DFT results

| formula | symmetry | system | theory | remark | result |
|---|---|---|---|---|---|
| SeO3 | P21/c | - | HSE06+D3(BJ) | - | calculated smallest direct gap 4.967 eV |
| zirconium monosulfide | P4/nmm | +0.8% equibiaxial strain in (110) | optB88-vdW | - | density of states within about 0.2 eV of the Fermi level 0.722 states/eV per atom; energy relative to the unstrained cell 2.061 meV/atom; mean in-plane stress, positive in tension 2.276 GPa |
| Ag2HgGeTe4 | I-4 | -0.75% equibiaxial strain in (001) | MACE-MPA-0 (machine-learned potential) | - | energy relative to the unstrained cell 0.349 meV/atom; mean in-plane stress, positive in tension -0.217 GPa |
| AgSn2Te3 | Immm | +3% uniaxial strain along [010] | r²SCAN | without LO-TO splitting | top optical phonon 120 cm⁻¹ |
| Sr2NiCuSb2 | P-6m2 | +1.2% equibiaxial strain in (0001) | PBEsol+DMFT | - | calculated band gap 0.00 eV |
| Sn4Se5Te3 | P3m1 | - | r²SCAN+rVV10 | doubtful | density of states within about 0.4 eV of the Fermi level 0.453 states/eV per atom |
| Tl2SnTe | I-42d | in the In2SnTe lattice | PBEsol | without LO-TO splitting | top optical phonon 172 cm⁻¹ |
| AgBTe2 | Cc | at 4 GPa | r²SCAN | doubtful: it relaxed to a cell whose proportions differ from the given one's by over 8% | lowest optical phonon at the zone centre (negative if imaginary) 30.48 cm⁻¹; mean electronic relative permittivity 12.00; long-wavelength refractive index (mean over directions) 3.464 |
| tiemannite (mercury selenide) | - | +1% equibiaxial strain in (110) | r²SCAN | - | lowest optical phonon at the zone centre (negative if imaginary) 111.6 cm⁻¹ |
| KScPo2 | P6_3/mmc | - | PBEsol | - | lattice constant a 4.336 Å; lattice constant c 16.64 Å; density 6.152 g/cm³; mean distance to the nearest neighbour 3.140 Å |
| CaZnPH | R-3m | - | PBEsol | - | hole mass (harmonic mean over directions) 0.266 m_e; shear modulus (Hill average) 50.35 GPa; Young's modulus (Hill average) 120.5 GPa; elastic constant C11 148.3 GPa; elastic constant C12 39.15 GPa |
| Zn3In2O6 | R3m | +3% biaxial strain parallel to (0001), zero out-of-plane strain | HSE06 | - | mean distance to the nearest neighbour 2.036 Å; shortest distance from In to its first shell of neighbours 2.026 Å; longest distance from In to its first shell of neighbours 2.268 Å |
| Y2CN2O2 | P-3m1 | +2.25% shear strain between [11-20] and [1-100] | r²SCAN | - | static permittivity 11.0 |
| Sc2InN3 | P-3m1 | uniaxial strain ε = +0.5% along [0001] | LDA | - | energy relative to the unstrained cell 0.267 meV/atom; uniaxial stress, positive in tension 1.802 GPa |
| LaPtAl4Ge2 | R-3m | - | PBEsol | - | energy of formation -0.69 eV per atom |
| rhodium monoboride | P-6m2 | - | r²SCAN | - | elastic constant C13 183.6 GPa; elastic constant C33 641.8 GPa; elastic constant C44 102.6 GPa; Poisson's ratio (Hill average) 0.392 |